At the r2SCAN+rVV10 level, SrCd2Cl6 (P-31m) shows a distance to the next valence band of 0.00 eV. According to r2SCAN, holmium aluminate (Pnma) has a distance to the next valence band of 0.00 eV. At the r2SCAN+rVV10 level, C7H5Cl2FN2O3 (P-1) shows a distance to the next valence band of 0.00 eV. According to r2SCAN, CuNa5O2Te (P4/mmm) has a distance to the next valence band of 0.00 eV. At the r2SCAN+rVV10 level, rhombohedral C60 polymer (carbon) shows a distance to the next valence band of 0.00 eV. At the r2SCAN+rVV10 level, MoSeS3Cl (P-1) shows a distance to the next valence band of 0.15 eV. According to r2SCAN, ZnSnP2 (P-4m2) has a distance to the next valence band of 0.00 eV. At the r2SCAN+rVV10 level, C6H8O3 (P2_1/c) shows a distance to the next valence band of 0.00 eV. At the r2SCAN+rVV10 level, Mo3Te2Se4 (P3m1) shows a distance to the next valence band of 0.66 eV. According to r2SCAN, GaCdLiF6 (P-31c) has a distance to the next valence band of 0.00 eV. According to r2SCAN, SnLiF3 (R3m) has a distance to the next valence band of 2.52 eV. According to r2SCAN+rVV10, Cs6Au2H3Cl (C2/m) has a distance to the next valence band of 1.25 eV. According to r2SCAN+rVV10, TlKTeSe4 (Cm) has a distance to the next valence band of 0.52 eV. According to r2SCAN, LiScNiGe (F-43m) has a distance to the next valence band of 0.26 eV. At the r2SCAN level, BiTl3F6 (C2/m) shows a distance to the next valence band of 1.19 eV. According to r2SCAN, Ca2BeN2 (I4/mmm) has a distance to the next valence band of 0.00 eV. According to r2SCAN+rVV10, pyridine iodine monochloride (P2_1/m) has a distance to the next valence band of 0.00 eV. According to r2SCAN+rVV10, C12H11NO3 (P-1) has a distance to the next valence band of 0.12 eV. According to r2SCAN+rVV10, (NH4)4P4S8·2H2O (Pbam) has a distance to the next valence band of 0.00 eV. At the r2SCAN level, TlS2AtO8 (C2/m) shows a distance to the next valence band of 0.29 eV. At the r2SCAN level, BaH2P2O6·2H2O (C2221) shows a distance to the next valence band of 0.00 eV. According to r2SCAN+rVV10, C13H13NO3S (P2_1) has a distance to the next valence band of 0.00 eV. According to r2SCAN, HfCoAs (F-43m) has a distance to the next valence band of 0.00 eV. According to r2SCAN, thallium tetrafluoroaluminate (P4/mmm) has a distance to the next valence band of 1.45 eV. According to r2SCAN, E-type Ho2Si2O7 (Pnma) has a distance to the next valence band of 0.00 eV. According to r2SCAN+rVV10, LaGeSe3 (P2_1/c) has a distance to the next valence band of 0.18 eV. According to r2SCAN, Tc3K2Se6 (C2/c) has a distance to the next valence band of 0.00 eV. At the r2SCAN+rVV10 level, NdLaCl6 (P-6) shows a distance to the next valence band of 0.00 eV. At the r2SCAN+rVV10 level, Ba2AtBrF2 (P4mm) shows a distance to the next valence band of 0.00 eV. At the r2SCAN+rVV10 level, Cd2KRb2Cl7 (I4/mmm) shows a distance to the next valence band of 0.02 eV. According to r2SCAN, V2Te2O9 (P2_1/c) has a distance to the next valence band of 0.00 eV. At the r2SCAN level, IrSi3P3 (P1) shows a distance to the next valence band of 0.50 eV.